Calculated properties

compound, case, theory, remark, result
H–Si(100)(2×1) with one Si–H bond per dimer atom, "O atom (in C2H5O; bonded to C, and to Si of the surface) of reacted MeCHO (turned into C2H5O (with H from the slab, on Si)), coverage 0.85 per nm²", r2SCAN ΔSCF on r2SCAN+rVV10 geometries, other products may be lower, "core-level O 1s binding energy (from the vacuum level of the adsorbate-free surface, calibrated to one measured line) 536.23 eV"
a-SiO2 with OH coverage of 4.1 nm⁻², "O atom (in Cl4HOSi2; bonded to H and Si; donating an H bond to O) of the adsorbed product of the step O-Si(SiCl3)Cl2* + H2O → O-Si(SiCl3)Cl(OH)* + HCl (earlier: Si2Cl6 binds at O-H and loses Cl as HCl; SiCl3 = trichlorosilyl), coverage 0.69 per nm²", HSE06 ΔSCF on r2SCAN+rVV10 geometries, "its lab check passed, but had no case like this; one small patch, and a learned potential made the glass; the surface is metastable, as it has a lower form; the product may have lower forms", "core-level O 1s binding energy (from the vacuum level of the adsorbate-free surface, calibrated to one measured line) 538.11 eV; core-level O 1s binding-energy shift (relative to the substrate's own line) -0.06 eV"
"Si3N4(0001) (β phase, NH2: 6.0 nm⁻², NH: 6.0 nm⁻²)", "O atom (in a molecule with no bond to the surface; bonded to H and C; donating an H bond to N) of intact adsorbed HCOOH, coverage 0.67 per nm²", PBEsol ΔSCF on r2SCAN+rVV10 geometries, "its lab check passed, but had no case like this", "core-level O 1s binding energy (from the vacuum level of the adsorbate-free surface, calibrated to one measured line) 537.08 eV"
a-InGaZnO4 with OH coverage of 6.9 nm⁻², "surface O atom (bonded to Zn and Ga, and to Ti of the adsorbate; 0.6 Å below the adsorbate-free surface's top heavy atom) beside the adsorbed product of the step O-H* + Ti(NMe2)4 → O-Ti(NMe2)3* + HNMe2, coverage 0.86 per nm²", HSE06 ΔSCF on r2SCAN+rVV10 geometries, "its lab check passed, but had no case like this; one small patch, and a learned potential made the glass; the surface is metastable, as it has a lower form; the product may have lower forms", "core-level O 1s binding energy (from the vacuum level of the adsorbate-free surface, calibrated to one measured line) 534.43 eV; core-level O 1s binding-energy shift (relative to the substrate's own line) -0.11 eV"
a-HfO2 with OH coverage of 6.7 nm⁻², "surface O atom (bonded to H and Hf, and to Mo of the adsorbate; accepting an H bond from O; 1.8 Å below the adsorbate-free surface's top heavy atom) beside the adsorbed product of the step O-H* + MoO2Cl2 → O-MoO2Cl* + HCl, coverage 0.84 per nm²", PBEsol ΔSCF on r2SCAN+rVV10 geometries, "its lab check passed, but had no case like this; one small patch, and a learned potential made the glass; the product may have lower forms", "core-level O 1s binding energy (from the vacuum level of the adsorbate-free surface, calibrated to one measured line) 536.38 eV; core-level O 1s binding-energy shift (relative to the substrate's own line) 1.87 eV"
non-crystalline HfO2 confined between the (001) faces of two TaN electrodes, O atom (bonded to 5 Hf at 2.24 to 2.70 Å; 4.3 Å into the amorphous HfO2 from the electrode's outer plane) in a stack, r2SCAN ΔSCF, atoms' shifts narrowly missed their lab check; one small model of the interface; the oxide's binding energies are probably too high, "core-level O 1s binding energy (from the Fermi level, calibrated to one measured line) 531.41 eV"
adsorbate-free CoSi2(111) cut to expose an intact Si-Co-Si sandwich layer, "O atom (bonded to C; one of 4 alike) of intact adsorbed W(CO)6, coverage 0.91 per nm²", PBEsol ΔSCF on r2SCAN+rVV10 geometries, "its lab check passed, but had no case like this; partly dissociated, with a bond stretched by over 18%; at best metastable, as a reacted form is lower", "core-level O 1s binding energy (from the Fermi level, calibrated to one measured line) 532.22 eV"
a-Al2O3 with OH coverage of 7.2 nm⁻², "O atom (in a molecule with no bond to the surface; bonded to H and C; donating an H bond to O) of intact adsorbed CF3COOH, coverage 0.90 per nm²", HSE06 ΔSCF on r2SCAN+rVV10 geometries, "its lab check passed, but had no case like this; one small patch, and a learned potential made the glass; the surface is metastable, as it has a lower form; at best metastable, as a reacted form is lower", "core-level O 1s binding energy (from the vacuum level of the adsorbate-free surface, calibrated to one measured line) 538.51 eV; core-level O 1s binding-energy shift (relative to the substrate's own line) 2.52 eV"
monoclinic HfO2(010) between TiN(001) electrodes, O atom (bonded to 2 Hf at 1.96 to 2.00 Å and 1 Ti at 2.05 Å; 2.9 Å from the defect's centre; 2.0 Å into the monoclinic HfO2(010) from the electrode's outer plane) at O on N's site (in the electrode's outer plane) in a stack, r2SCAN ΔSCF, "atoms' shifts narrowly missed their lab check; one small model of the interface; the stack has a lower, rebuilt form; the oxide's binding energies are probably too high", "core-level O 1s binding energy (from the Fermi level, calibrated to one measured line) 531.10 eV"
gaseous tricarbonyl(methylcyclopentadienyl)manganese (Mn(MeCp)(CO)3), "O atom (bonded to C; one of 3 alike), isolated molecule", r2SCAN ΔSCF on r2SCAN+rVV10 geometries, "its lab check passed, but lacked some of these elements", "core-level O 1s binding energy (from the vacuum level, calibrated to one measured line) 538.77 eV; core-level O 1s binding-energy shift (relative to O bonded to 2 H in gaseous H2O) -1.13 eV; initial-state part of the O 1s shift (relative to O bonded to 2 H in gaseous H2O) 1.41 eV; final-state (screening) part of the O 1s shift (relative to O bonded to 2 H in gaseous H2O) -2.54 eV"
"hydroxylated wurtzite ZnO(0001), with 5.6 bridging OH per nm²", "surface O atom (bonded to H and Zn; accepting 2 H bonds from O; 0.6 Å above the adsorbate-free surface's top heavy atom) beside intact adsorbed EtOH, coverage 0.92 per nm²", PBEsol ΔSCF on r2SCAN+rVV10 geometries, "the slab has an unscreened polarization field; the slab's own field lowers the top's lines by roughly 0.2 eV against the substrate's; at best metastable, as a reacted form is lower; a bond of the surface opens", "core-level O 1s binding energy (from the vacuum level of the adsorbate-free surface, calibrated to one measured line) 534.98 eV; core-level O 1s binding-energy shift (relative to the substrate's own line) 1.46 eV"
clean W(110), "O atom (bonded to 3 W of the surface) of adsorbed atomic O, coverage 0.88 per nm²", RPBE ΔSCF on r2SCAN+rVV10 geometries, "its lab check passed, but had no case like this", "core-level O 1s binding energy (from the Fermi level, calibrated to one measured line) 530.62 eV"
clean C54-TiSi2(001), "O atom (bonded to H and C, and to Ti of the surface) of intact adsorbed EtOH, coverage 0.64 per nm²", PBEsol ΔSCF on r2SCAN+rVV10 geometries, "its lab check passed, but had no case like this; the thin slab distorts; the surface is metastable, as it has a lower form", "core-level O 1s binding energy (from the Fermi level, calibrated to one measured line) 534.09 eV"
a-Al2O3/a-Si3N4 stack, mean line of the regular O atoms inside the amorphous Al2O3 in a stack, r2SCAN ΔSCF on HSE06 geometries, one small model of the interface, "core-level O 1s binding energy (from the valence band maximum of amorphous Si3N4, calibrated to one measured line) 531.56 eV"
hydroxyl-covered β-Ga2O3(010) slab with 5.8 terminal and 5.8 bridging OH per nm² of surface, "O atom (in ClMoO2; bonded to Mo) of the adsorbed product of the step O-H* + MoO2Cl2 → O-MoO2Cl* + HCl, coverage 0.73 per nm²", HSE06 ΔSCF on r2SCAN+rVV10 geometries, "its lab check passed, but had no case like this; the product may have lower forms", "core-level O 1s binding energy (from the vacuum level of the adsorbate-free surface, calibrated to one measured line) 536.30 eV; core-level O 1s binding-energy shift (relative to the substrate's own line) 0.55 eV"
Mo(110) with one threefold-site O atom per two top-layer Mo atoms (2×1 periodicity), "surface O atom (bonded to 3 Mo, and to Si of the adsorbate; 0.1 Å above the adsorbate-free surface's top heavy atom) beside intact adsorbed SiMe2(NMe2)2, coverage 0.89 per nm²", PBEsol ΔSCF on r2SCAN+rVV10 geometries, "its lab check passed, but had no case like this", "core-level O 1s binding energy (from the Fermi level, calibrated to one measured line) 531.12 eV"
monoclinic ZrO2(-111) hydroxylated to 4.5 bridged OH groups/nm², "O atom (bonded to H and C, and to Zr of the surface; donating an H bond to O) of intact adsorbed HCOOH, coverage 0.75 per nm²", HSE06 ΔSCF on r2SCAN+rVV10 geometries, "its lab check passed, but had no case like this; at best metastable, as a reacted form is lower; a bond of the surface opens", "core-level O 1s binding energy (from the vacuum level of the adsorbate-free surface, calibrated to one measured line) 537.32 eV; core-level O 1s binding-energy shift (relative to the substrate's own line) 2.69 eV"
Al2O3 (amorphous) on (001) SnO, mean line of the regular O atoms inside the amorphous Al2O3 in a stack, PBEsol ΔSCF on HSE06+D3(BJ) geometries, one small model of the interface; includes this model's interface dipole, "core-level O 1s binding energy (from the valence band maximum of SnO, calibrated to one measured line) 531.95 eV"
clean (110) surface of RuAl, "O atom (bonded to C, and to Al and Ru of the surface) of intact adsorbed acetic acid, coverage 1.00 per nm²", RPBE ΔSCF on r2SCAN+rVV10 geometries, "its lab check passed, but had no case like this", "core-level O 1s binding energy (from the Fermi level, calibrated to one measured line) 531.48 eV"
monoclinic HfO2(001) between TaC(001) electrodes, mean line of the regular O atoms 3 to 5.5 Å from the metal in the monoclinic HfO2(001) in a stack, r2SCAN ΔSCF, one small model of the interface; the oxide's binding energies are probably too high, "core-level O 1s binding energy (from the Fermi level, calibrated to one measured line) 531.59 eV"
monoclinic HfO2(010) between Mo(110) electrodes, O atom (bonded to 3 Hf at 2.02 to 2.17 Å; 4.4 Å into the monoclinic HfO2(010) from the electrode's outer plane) in a stack, r2SCAN ΔSCF, atoms' shifts narrowly missed their lab check; one small model of the interface; the oxide's binding energies are probably too high, "core-level O 1s binding energy (from the Fermi level, calibrated to one measured line) 530.75 eV"
clean (100) surface of MgO, "surface O atom (bonded to 5 Mg, and to Si of the adsorbate; 0.1 Å above the adsorbate-free surface's top heavy atom) beside intact adsorbed trisilylamine, coverage 0.71 per nm²", PBEsol ΔSCF on r2SCAN+rVV10 geometries, "its lab check passed, but had no case like this; at best metastable, as a reacted form is lower", "core-level O 1s binding energy (from the vacuum level of the adsorbate-free surface, calibrated to one measured line) 535.58 eV; core-level O 1s binding-energy shift (relative to the substrate's own line) 1.54 eV"
"Ru(0001), with a quarter layer of O in hcp hollows (2×2)", "O atom (bonded to C, and to Ru of the surface) of intact adsorbed COS, coverage 0.99 per nm²", PBEsol ΔSCF on r2SCAN+rVV10 geometries, "its lab check passed, but had no case like this; partly dissociated, with a bond stretched by over 18%; at best metastable, as a reacted form is lower", "core-level O 1s binding energy (from the Fermi level, calibrated to one measured line) 530.69 eV"
Ru(0001)/a-SiO2/Ru(0001) (+1.1 O/nm²), O atom (bonded to 2 Si at 1.60 to 1.62 Å with an angle of 157°; 3.8 Å into the amorphous SiO2 from the electrode's outer plane) in a stack, PBEsol ΔSCF on r2SCAN geometries, atoms' shifts narrowly missed their lab check; one small model of the interface; the oxide's binding energies are probably too high, "core-level O 1s binding energy (from the Fermi level, calibrated to one measured line) 532.14 eV"
clean Rh(111), "O atom (in CO; bonded to C) of reacted COS (split into CO (on Rh) and S (on Rh)), coverage 1.01 per nm²", r2SCAN ΔSCF on r2SCAN+rVV10 geometries, "its lab check passed, but had no case like this; other products may be lower", "core-level O 1s binding energy (from the Fermi level, calibrated to one measured line) 530.31 eV"
bare Pnma-NiSi(010) (shortest cell edge along b), "O atom (bonded to C; O-C 1.14 Å; one of 2 alike) of intact adsorbed Co(CO)3(NO), coverage 0.89 per nm²", r2SCAN ΔSCF on r2SCAN+rVV10 geometries, "its lab check passed, but had no case like this; the thin slab distorts; the surface is metastable, as it has a lower form; partly dissociated, with a bond stretched by over 18%; a bond of the surface opens", "core-level O 1s binding energy (from the Fermi level, calibrated to one measured line) 532.72 eV"
gaseous tetraethoxozirconium (Zr(OEt)4), "O atom (bonded to C and Zr; one of 4 alike), isolated molecule", HSE06 ΔSCF on r2SCAN+rVV10 geometries, "its lab check passed, but lacked some of these elements", "core-level O 1s binding energy (from the vacuum level, calibrated to one measured line) 536.49 eV; core-level O 1s binding-energy shift (relative to O bonded to 2 H in gaseous H2O) -3.41 eV"
bare TiN(100), "O atom (bonded to 2 H, and to Ti of the surface) of intact adsorbed H2O, coverage 0.86 per nm²", r2SCAN ΔSCF on r2SCAN+rVV10 geometries, "its lab check passed, but had no case like this", "core-level O 1s binding energy (from the Fermi level, calibrated to one measured line) 534.26 eV"
GaN/SiO2 heterostructure formed on the polar surfaces of GaN, mean line of the regular O atoms inside the amorphous SiO2 in a stack, HSE06 ΔSCF, one small model of the interface, "core-level O 1s binding energy (from the valence band maximum of GaN, calibrated to one measured line) 529.62 eV"
orthorhombic Hf0.5Zr0.5O2 between TiN(111) electrodes, O atom (bonded to 2 Hf at 1.99 to 2.10 Å and 1 Zr at 2.13 Å; 3.6 Å into the orthorhombic Hf0.5Zr0.5O2 from the electrode's outer plane that the polarization points away from) in a stack, r2SCAN ΔSCF, atoms' shifts narrowly missed their lab check; one small model of the interface; the stack's own moments are left out; the oxide's binding energies are probably too high, "core-level O 1s binding energy (from the Fermi level, calibrated to one measured line) 531.51 eV"
In0.5Ga0.5As(110) with an overlayer of Al2O3, mean line of the regular O atoms inside the amorphous Al2O3 in a stack, PBEsol ΔSCF on HSE06 geometries, one small model of the interface; the alloy is an ordered stand-in, "core-level O 1s binding energy (from the valence band maximum of In0.5Ga0.5As, calibrated to one measured line) 532.57 eV"
Ir(111) surface with a 1/4 ML (2×2) oxygen overlayer in fcc hollow sites, "surface O atom (bonded to S of the adsorbate; 1.5 Å above the adsorbate-free surface's top heavy atom) beside reacted SF4 (split into F2OS (with O from the slab, on Ir) and 2 × F (on Ir)), coverage 0.98 per nm²", PBEsol ΔSCF on r2SCAN+rVV10 geometries, "its lab check passed, but had no case like this; other products may be lower", "core-level O 1s binding energy (from the Fermi level, calibrated to one measured line) 531.24 eV"